Simulation summary

- La2CuSi3 (space group No. 187), lattice fixed to that of La2AgSi3: DFT (r2SCAN) Drude plasma energy (mean over directions) 3.773 eV, Drude plasma energy (in the basal plane) 4.520 eV, Drude plasma energy (along c) 1.355 eV, resistivity times mean free path, ρλ (mean over directions) 20.38 10⁻¹⁶ Ω m², resistivity times mean free path, ρλ (in the basal plane) 14.43 10⁻¹⁶ Ω m², resistivity times mean free path, ρλ (along c) 115.9 10⁻¹⁶ Ω m²
- LaGa3Al2 (space group No. 164): DFT (r2SCAN) (remark: doubtful: two programs disagree under PBEsol) Drude plasma energy (mean over directions) 5.254 eV, Drude plasma energy (along c) 3.114 eV, resistivity times mean free path, ρλ (along c) 38.27 10⁻¹⁶ Ω m²
- NiAg2Zn3 (space group No. 123): DFT-PBEsol (remark: doubtful) Drude plasma energy (mean over directions) 7.656 eV, Drude plasma energy (in the basal plane) 7.748 eV
- LaTiC (space group No. 59), lattice fixed to that of LaScC: DFT (r2SCAN) (remark: doubtful) Drude plasma energy (mean over directions) 2.676 eV
- Mg4RhZn (space group No. 123): DFT-PBEsol (remark: doubtful) Drude plasma energy (mean over directions) 5.803 eV, Drude plasma energy (along c) 5.844 eV
- BaAgAl2Si (space group No. 44): DFT (r2SCAN) (remark: doubtful) Drude plasma energy (mean over directions) 3.886 eV, resistivity times mean free path, ρλ (mean over directions) 24.61 10⁻¹⁶ Ω m²
- La3YO (space group No. 221): DFT (r2SCAN) Drude plasma energy (mean over directions) 4.028 eV, resistivity times mean free path, ρλ (mean over directions) 15.00 10⁻¹⁶ Ω m²
- Ba4ZnAl (space group No. 123): DFT (r2SCAN) Drude plasma energy (mean over directions) 2.849 eV, Drude plasma energy (in the basal plane) 3.273 eV, Drude plasma energy (along c) 1.714 eV, resistivity times mean free path, ρλ (mean over directions) 27.94 10⁻¹⁶ Ω m², resistivity times mean free path, ρλ (in the basal plane) 21.46 10⁻¹⁶ Ω m², resistivity times mean free path, ρλ (along c) 70.41 10⁻¹⁶ Ω m²
- MgZr3N (space group Pm-3m): DFT-PBEsol Drude plasma energy (mean over directions) 3.650 eV, resistivity times mean free path, ρλ (mean over directions) 16.58 10⁻¹⁶ Ω m², Poisson's ratio (Hill average) 0.267, longitudinal speed of sound in a polycrystal 6.395 km/s, transverse speed of sound in a polycrystal 3.604 km/s, elastic Debye temperature 455.7 K
- TaPtCuZn (space group F-43m): DFT-PBEsol (remark: doubtful: two programs disagree under PBEsol) Drude plasma energy (mean over directions) 1.998 eV